Calculations on a (101)-oriented surface of Ga1 Ru1 Sr1 (P4/nmm) (film thickness 7.5 Å) with HSEsol (remark: doubtful: it includes the strain energy of another functional's geometry) yield a surface energy of 1.17 J/m².

Calculations on the (100) surface of CaPdMnGe2 (I-4m2) (8.3 Å film) with r2SCAN meta-GGA yield a surface energy of 1.24 J/m².

Calculations on a (0001)-oriented surface of Mo2 Ta1 W2 (R-3m) (film thickness 9.1 Å) with OFR2 (remark: doubtful: it includes the strain energy of another functional's geometry) yield a surface energy of 3.22 J/m².

With SevenNet-0 (machine-learned potential), we obtain for a (100)-oriented surface of Cu1 In1 (I4/m) (film thickness 14.1 Å) a surface energy of 0.71 J/m².

Calculations on a (11-20)-oriented surface of As2 Ba1 La1 Ni2 (P-3m1) (film thickness 8.2 Å) with MS1 (remark: doubtful: it includes the strain energy of another functional's geometry) yield a surface energy of 1.02 J/m².

Calculations on a (10-11)-oriented surface of As1 Li1 Sn1 (R-3m) (film thickness 10.8 Å) with GAM yield a surface energy of 0.20 J/m².

With optB88-vdW, we obtain for a (100)-oriented surface of Pt1 Zn3 (Pmmn) (film thickness 4.4 Å) (remark: doubtful: it includes the strain energy of another functional's geometry) a surface energy of 1.32 J/m².

Calculations on a (100)-oriented surface of magnesium silicide (P4/nmm) (film thickness 6.2 Å) with r2SCAN meta-GGA yield a surface energy of 0.92 J/m².

With LAK, we obtain for a (100)-oriented surface of Ga2 In3 P5 (I-4m2) (film thickness 8.0 Å) (remark: doubtful: it includes the strain energy of another functional's geometry) a surface energy of 0.77 J/m².

With HSE06 hybrid DFT, we obtain for a (001)-oriented surface of La1 Rh4 Sn6 (I-42m) (film thickness 9.6 Å) (remark: doubtful: it includes the strain energy of another functional's geometry) a surface energy of 1.14 J/m².

With MACE-MPA-0 (machine-learned potential), we obtain for a (110)-oriented surface of Ge2 Pd1 Pt3 (Pmc21) (film thickness 9.9 Å) a surface energy of 1.20 J/m².

Calculations on a (10-10)-oriented surface of Ga1 Rh1 Zr1 (P-62m) (film thickness 18.7 Å) with HSE12s (remark: doubtful: it includes the strain energy of another functional's geometry) yield a surface energy of 2.13 J/m².

Calculations on a (010)-oriented surface of Ba1 Ge2 Sr1 (Pmc21) (film thickness 6.3 Å) with PET-MAD-S 1.6 (machine-learned potential) yield a surface energy of 0.67 J/m².

With DFT (PBEsol), we obtain for the (110) surface of Ta5Mo4 (I4/mmm) (6.8 Å film) a surface energy of 2.94 J/m².

With DFT-LDA, we obtain for a (100)-oriented surface of Hf1 Ni2 Si2 (P4/nmm) (film thickness 3.7 Å) (remark: doubtful: it includes the strain energy of another functional's geometry) a surface energy of 2.23 J/m².

With r2SCAN meta-GGA, we obtain for a (11-20)-oriented surface of C4 Nb1 Ta2 W1 (R3m) (film thickness 7.8 Å) a surface energy of 3.12 J/m².

Calculations on a (11-20)-oriented surface of Au1 C2 Li1 (P-6m2) (film thickness 16.9 Å) with r2SCAN+rVV10+SOC (remark: doubtful: it includes the strain energy of another functional's geometry) yield a surface energy of 0.44 J/m².

With PET-OMat-S (machine-learned potential), we obtain for a (001)-oriented surface of Rh1 Ti2 (I4/mmm) (film thickness 19.4 Å) a surface energy of 2.34 J/m².

With r2SCAN+SOC, we obtain for the (110) surface of Rb4HfTe4 (I-42m) (15.7 Å film) (remark: doubtful: it includes the strain energy of another functional's geometry) a surface energy of 0.21 J/m².

Calculations on a (010)-oriented surface of Au1 Ca2 Sr1 (Pnma) (film thickness 5.0 Å) with r2SCAN meta-GGA yield a surface energy of 0.47 J/m².

With vdW-DF3-opt1, we obtain for the (100) surface of ScCuSSe (C2/m) (18.6 Å film) (remark: doubtful: it includes the strain energy of another functional's geometry) a surface energy of 0.49 J/m².

Calculations on the (010) surface of HfTi3Ga2 (Pmc21) (8.3 Å film) with HSE06 hybrid DFT (remark: doubtful: it includes the strain energy of another functional's geometry) yield a surface energy of 2.28 J/m².

With HSE06 hybrid DFT, we obtain for the (100) surface of AuCuZn2 (Pmmn) (8.8 Å film) (remark: doubtful: it includes the strain energy of another functional's geometry) a surface energy of 0.93 J/m².

With PET-OMat-S (machine-learned potential), we obtain for the (11-20) surface of BaInGe (P3m1) (4.6 Å film) a surface energy of 0.49 J/m².

Calculations on a (10-10)-oriented surface of Ge2 Ru1 Sc6 (P-62m) (film thickness 12.5 Å) with DFT (PBEsol) yield a surface energy of 1.35 J/m².

Calculations on the (010) surface of TiWB2 (Pmc21) (13.4 Å film) with HSE06 hybrid DFT (remark: doubtful: it includes the strain energy of another functional's geometry) yield a surface energy of 4.36 J/m².

Calculations on a (100)-oriented surface of Hf2 Si2 Ta1 (P4/mbm) (film thickness 13.6 Å) with HSE06 hybrid DFT (remark: doubtful: it includes the strain energy of another functional's geometry) yield a surface energy of 2.89 J/m².

Calculations on a (10-11)-oriented surface of O6 Os2 Sr1 (P-31m) (film thickness 13.6 Å) with DFT (PBEsol) yield a surface energy of 0.81 J/m².

Calculations on a (100)-oriented surface of Ba1 Cu1 Ir1 (C2/m) (film thickness 10.6 Å) with HSE06 hybrid DFT (remark: doubtful: it includes the strain energy of another functional's geometry) yield a surface energy of 0.52 J/m².

Calculations on a (110)-oriented surface of H1 Ho1 O1 (F-43m) (film thickness 9.2 Å) with DFT (PBEsol) yield a surface energy of 1.03 J/m².

With r2SCAN+D3(BJ), we obtain for a (10-10)-oriented surface of Al3 Hf3 Ir1 Si2 (P-62m) (film thickness 17.0 Å) a surface energy of 1.92 J/m².

With DFT (PBEsol), we obtain for a (110)-oriented surface of Ba1 Sr3 Zn2 (P4mm) (film thickness 11.1 Å) a surface energy of 0.50 J/m².